compound & symmetry & theory & remark & net magnetic moment [μB per atom] \\
\hline
TlIn$_{4}$Al$_{5}$F$_{30}$ & P$\bar{1}$ & r2SCAN+rVV10 & - & 0.0 \\
Bi7AsO12 & Pm & DFT (r2SCAN) & - & 0.0 \\
Y$_{2}$Mg$_{11}$Si & P4/nmm & DFT (r2SCAN) & the magnetic order is undecided & 0.0 \\
Li$_{5}$Be$_{2}$Mo$_{8}$Si$_{12}$B$_{2}$N$_{32}$ & C2/m & r2SCAN+rVV10 & - & 0.0 \\
BaHo3(OH)10F·H2O & P1 & DFT (r2SCAN) & 4f moments left out & 0.0 \\
ScPo$_{2}$ & P$\bar{3}$m1 & vdW-DF-cx & - & 0.0 \\
CsGe$_{2}$SiP$_{3}$ & Pnma & r2SCAN+rVV10 & - & 0.0 \\
ZnRe$_{2}$N$_{4}$ & Imm2 & DFT (r2SCAN) & - & 0.0 \\
Ba$_{2}$ZrNbO$_{6}$ & R$\bar{3}$ & DFT (r2SCAN) & - & 0.0 \\
Heusler Fe$_{2}$TiSi & - & DFT-PBEsol & - & 0.0 \\
Ta$_{2}$Se & P4/nmm & DFT (r2SCAN) & - & 0.0 \\
ordered HfNbSi$_{2}$SbTe$_{0.5}$S$_{0.5}$ & P4mm & DFT (r2SCAN) & - & 0.0 \\
MgZn2As2 & P-3m1 & DFT (r2SCAN) & - & 0.0 \\
ScInB & P$\bar{3}$m1 & DFT (r2SCAN) & - & 0.1 \\
ReTe3 & Im-3 & r2SCAN+rVV10 & - & 0.0 \\
Y3Bi2O & P4/nmm & DFT (r2SCAN) & - & 0.0 \\
TlMg3Cd4Zn8Se16 & P-42m & HSEsol & - & 0.0 \\
rocksaline MgWN$_{2}$ & - & DFT (r2SCAN) & - & 0.0 \\
MnV$_{2}$S$_{3}$ & P6$_{3}$/mcm & DFT (r2SCAN) & - & 0.0 \\
o-Ni$_{4}$B$_{3}$ & - & DFT-PBEsol & - & 0.0 \\
CuZr$_{8}$N$_{8}$S$_{5}$ & P3m1 & DFT (r2SCAN) & - & 0.0 \\
GdSc$_{15}$O$_{24}$ & R$\bar{3}$ & DFT (r2SCAN) & the magnetic order is undecided & 0.2 \\
Cd$_{2}$SiS$_{4}$ & Fd$\bar{3}$m & r2SCAN+rVV10 & - & 0.0 \\
LiV$_{3}$N$_{4}$ & P6$_{3}$/mmc & DFT (r2SCAN) & the magnetic order is undecided & 0.0 \\
MnCo$_{6}$Ni$_{6}$B & R$\bar{3}$ & DFT (r2SCAN) & - & 1.2 \\
Zn$_{9}$Se$_{8}$Cl$_{2}$ & P$\bar{4}$m2 & r2SCAN+rVV10 & - & 0.0 \\
Gd$_{2}$Pd$_{2}$O$_{7}$ & P2$_{1}$ & DFT (r2SCAN) & the magnetic order is undecided & 0.0 \\
CsPt$_{2}$Te$_{3}$ & R$\bar{3}$m & r2SCAN+rVV10 & - & 0.0 \\
Ba$_{12}$Zn$_{11}$Zr$_{2}$SnS$_{28}$ & Fmm2 & HSEsol & - & 0.0 \\
Na$_{2}$Ge$_{3}$P$_{3}$ & C2/m & DFT (r2SCAN) & - & 0.0 \\
CsSc$_{7}$Ir$_{6}$Pt$_{2}$Al$_{3}$Te$_{2}$ & Pmmm & DFT (r2SCAN) & - & 0.0 \\
CaZnO2 & Pnma & r2SCANh & - & 0.0 \\